Simulation summary

Formula	Case	Theory	Mean length of its Ga-As bonds to the surface (before the kick) [Å]	Bader charge of the kicked Ga (before the kick) [e]	Mean Bader charge of the As bonded to it (before the kick) [e]
bare (110)-oriented GaAs surface	recoil ejection of Ga from the surface, gallium at a depth of 0.66 Å from the slab's highest atom, attached through 3 Ga–As bonds, recoiling perpendicularly outward, 0 K, 1.35 nm² cell	r2SCAN meta-GGA	2.42	0.64	-0.64